DFT results

Task: estimate the HSE06 hybrid DFT result for Cs4Ca3H10 [I4/mmm, No. 139].
Answer: calculated VBM–CBM gap 4.10 eV

Q: What does DD-RSH-CAM with spin-orbit coupling give for Ca2Zn2P3 [C2/m, No. 12]?
A: The calculated VBM–CBM gap is 0.99 eV.

Task: estimate the HSE06+D3 result for GeAs2Se4 [R-3m, No. 166].
Answer: calculated VBM–CBM gap 0.71 eV

Q: What does r2SCAN meta-GGA give for Ti2Sn [P6_3/mmc, No. 194]?
A: The calculated VBM–CBM gap is 0.00 eV.

Task: estimate the HSE06 hybrid DFT result for ordered Cd0.5Zn0.5GeAs2 [I-4, No. 82].
Answer: calculated VBM–CBM gap 0.68 eV

Task: estimate the r2SCAN meta-GGA result for PbZrO3 [I4/m, No. 87].
Answer: calculated VBM–CBM gap 2.77 eV

Experimentally, MoSe2 (P63/mmc) has a band gap of 1.1 eV (n-type).
Q: What does HSE06+D3 give for MoSe2 [P6_3/mmc, No. 194]?
A: The calculated VBM–CBM gap is 1.12 eV.

Q: What does r2SCAN+U give for CsFeMo2O8 [P-3m1, No. 164]?
A: The calculated VBM–CBM gap is 2.91 eV.

Task: estimate the r2SCAN+rVV10 result for K3Tl3Bi2 [Cmcm, No. 63].
Answer: calculated VBM–CBM gap 0.00 eV

Q: What does HSE06 hybrid DFT give for Pr2NbO4(AsO4) [I-4m2] (remark: 4f levels left out)?
A: The calculated VBM–CBM gap is 6.03 eV.

Q: What does r2SCAN+rVV10 give for SrErF5 [C2/c, No. 15] (remark: 4f levels left out)?
A: The calculated VBM–CBM gap is 8.12 eV.

Task: estimate the r2SCAN+rVV10 result for EuOBr [P4/nmm, No. 129].
Answer: calculated VBM–CBM gap 0.00 eV

Task: estimate the r2SCAN meta-GGA result for TiFe5 [Cmmm, No. 65].
Answer: calculated VBM–CBM gap 0.00 eV

Task: estimate the HSE06 hybrid DFT result for CsLuCdSe3 [Cmcm, No. 63].
Answer: calculated VBM–CBM gap 3.12 eV

Q: What does HSEsol give for Mg7Cd8SnSe8S8 [Cm]?
A: The calculated VBM–CBM gap is 1.97 eV.

Q: What does HSE06+D3 give for GeSb4S7 [P-3m1]?
A: The calculated VBM–CBM gap is 0.61 eV.

Task: estimate the GW (G0W0 from r2SCAN) result for In2SnTe [I-42d, No. 122] (start: r²SCAN).
Answer: calculated VBM–CBM gap 0.23 eV

Q: What does r2SCAN meta-GGA give for SrPbGeO5 [P-1, No. 2]?
A: The calculated VBM–CBM gap is 1.88 eV.

Task: estimate the HSE06 hybrid DFT result for LiLaO2 [P21/c].
Answer: calculated VBM–CBM gap 5.19 eV

Q: What does r2SCAN meta-GGA give for Ba3Mn2O8 [R-3m, No. 166]?
A: The calculated VBM–CBM gap is 1.98 eV.

Task: estimate the HSE06 hybrid DFT result for SrTeO3 [P2_1/c, No. 14].
Answer: calculated VBM–CBM gap 5.09 eV

Task: estimate the r2SCAN meta-GGA result for ZnInAlO4 [R3m, No. 160].
Answer: calculated VBM–CBM gap 2.41 eV

Task: estimate the r2SCANh result for ordered Sn0.75Ge0.25Te [R3m, No. 160].
Answer: calculated VBM–CBM gap 0.61 eV

Q: What does HSE06 hybrid DFT give for Ba2Cu2HfSe5 [C2/m, No. 12]?
A: The calculated VBM–CBM gap is 0.81 eV.